Q: What does BEEF-vdW give for tetragonal AlPt<sub>2</sub>Mg (space group P4/mmm) (remark: doubtful)?
A: The average v<sub>F</sub> is 6.946 10⁵ m/s.

Task: estimate the rev-vdW-DF2 result for rhombohedral ZnPdSrBa (space group R3m) (remark: doubtful).
Answer: average v<sub>F</sub> 3.148 10⁵ m/s

Task: estimate the r2SCAN+SOC result for tetragonal CuY<sub>2</sub>La (space group P4mm) (remark: doubtful).
Answer: average v<sub>F</sub> 2.396 10⁵ m/s

Q: What does PBEsol give for tetragonal NiPtY<sub>2</sub> (space group P4/mmm) (remark: doubtful)?
A: The average v<sub>F</sub> is 5.981 10⁵ m/s.

Task: estimate the PBEsol result for CrB-type GaSc.
Answer: average v<sub>F</sub> 3.122 10⁵ m/s

Task: estimate the r2SCAN result for cubic Mg<sub>2</sub>AuHf (space group F-43m) (remark: doubtful).
Answer: average v<sub>F</sub> 5.189 10⁵ m/s

Task: estimate the r2SCAN+D3(BJ) result for 1T-SiTe2 (space group P-3m1) (+2% uniaxial strain along [11-20], other dimensions held).
Answer: average v<sub>F</sub> 4.750 10⁵ m/s, E<sub>strained</sub> − E<sub>unstrained</sub> 2.792 meV per atom and uniaxial stress σ (positive in tension) 1.595 GPa

Task: estimate the r2SCAN result for tetragonal AgPdY<sub>2</sub> (space group P4/mmm) (+2% equibiaxial strain in (110), other strain components zero) (remark: doubtful).
Answer: average v<sub>F</sub> 5.120 10⁵ m/s and E<sub>strained</sub> − E<sub>unstrained</sub> 9.377 meV per atom

Q: What does r2SCAN-L give for cubic Al<sub>2</sub>PdAg (space group Fm-3m) (remark: doubtful)?
A: The average v<sub>F</sub> is 12.57 10⁵ m/s.

Task: estimate the r2SCAN result for rhombohedral PdSrBaSi (space group R3m) (remark: doubtful).
Answer: average v<sub>F</sub> 2.968 10⁵ m/s

Task: estimate the OFR2 result for orthorhombic InAuNiPd (space group Pmmm) (-3% equibiaxial strain in (001), other strain components zero) (remark: doubtful).
Answer: average v<sub>F</sub> 4.343 10⁵ m/s

Task: estimate the r2SCAN result for tetragonal NiMoTi<sub>2</sub> (space group P4/mmm) (remark: doubtful).
Answer: average v<sub>F</sub> 3.043 10⁵ m/s

Task: estimate the TM result for cubic ordered In<sub>0.5</sub>Ga<sub>0.5</sub> (space group Fd-3m) (remark: doubtful).
Answer: average v<sub>F</sub> 9.908 10⁵ m/s

Task: estimate the PBEsol+SOC result for Mo2RhIr (space group Pmmm).
Answer: average v<sub>F</sub> 5.798 10⁵ m/s

Task: estimate the WC result for tetragonal Au<sub>2</sub>MoMg (space group P4/mmm).
Answer: average v<sub>F</sub> 5.435 10⁵ m/s

Task: estimate the rev-vdW-DF2 result for rhombohedral PtCa<sub>2</sub>B (space group R3m) (remark: doubtful).
Answer: average v<sub>F</sub> 3.419 10⁵ m/s

Q: What does HSE06 give for rhombohedral Sn<sub>2</sub>AsS (space group R-3m) (remark: doubtful)?
A: The average v<sub>F</sub> is 7.282 10⁵ m/s.

Task: estimate the LAK result for tetragonal ZnNiPtTi (space group I-4m2) (uniaxial strain ∥ [100]: -2.25%).
Answer: average v<sub>F</sub> 2.018 10⁵ m/s

Task: estimate the HSE06 result for rhombohedral GaPdCaBa (space group R3m) (remark: doubtful).
Answer: average v<sub>F</sub> 3.230 10⁵ m/s

Task: estimate the r2SCAN+SOC result for hexagonal GaPdZr (space group P-6m2) (using the NbPdGa cell parameters).
Answer: average v<sub>F</sub> 5.435 10⁵ m/s

Task: estimate the LDA result for BiSbAs2 (space group R3m) (+1% uniaxial strain along [1-100], other dimensions held) (remark: doubtful).
Answer: average v<sub>F</sub> 5.281 10⁵ m/s

Q: What does HSE06 give for rhombohedral NbHfC<sub>2</sub> (space group R-3m) (+1% equibiaxial strain in (11-20))?
A: The average v<sub>F</sub> is 7.384 10⁵ m/s.

Task: estimate the PBEsol result for tetragonal AgCu<sub>2</sub>Pd (space group P4/mmm) (remark: doubtful).
Answer: average v<sub>F</sub> 7.756 10⁵ m/s

Q: What does PBEsol give for BaSbSi (space group P-6m2) (on the lattice of BaGeSi) (remark: doubtful)?
A: The average v<sub>F</sub> is 7.033 10⁵ m/s.

Q: What does TM give for tetragonal CuV (space group P4/mmm)?
A: The average v<sub>F</sub> is 3.662 10⁵ m/s.

Task: estimate the HSE06 result for tetragonal SnInRu<sub>2</sub> (space group P4/mmm) (remark: doubtful).
Answer: average v<sub>F</sub> 9.275 10⁵ m/s

Task: estimate the PBEsol result for tetragonal ordered In<sub>0.5</sub>Ga<sub>0.5</sub>Te (space group P4/mmm) (pressure: 6 GPa) (remark: doubtful).
Answer: average v<sub>F</sub> 8.409 10⁵ m/s

Q: What does PBEsol give for ScInSnAl (space group Pmmm) (remark: doubtful)?
A: The average v<sub>F</sub> is 5.954 10⁵ m/s.

Task: estimate the r2SCAN result for tetragonal SnZr (space group P4/mmm) (remark: doubtful).
Answer: average v<sub>F</sub> 4.955 10⁵ m/s

Q: What does HSE06 give for tetragonal SnPtPd<sub>2</sub> (space group P4/mmm) (-3% equibiaxial strain in (001))?
A: The average v<sub>F</sub> is 3.005 10⁵ m/s, the E<sub>strained</sub> − E<sub>unstrained</sub> is 26.65 meV per atom and the mean biaxial stress (tension positive) is -9.287 GPa.

Task: estimate the PBEsol result for cubic SnCuAuZr (space group F-43m) (remark: doubtful).
Answer: average v<sub>F</sub> 4.277 10⁵ m/s

Task: estimate the r2SCAN-L result for tetragonal AlAg (space group I4<sub>1</sub>/amd) (using the AgIn cell parameters) (remark: doubtful).
Answer: average v<sub>F</sub> 9.732 10⁵ m/s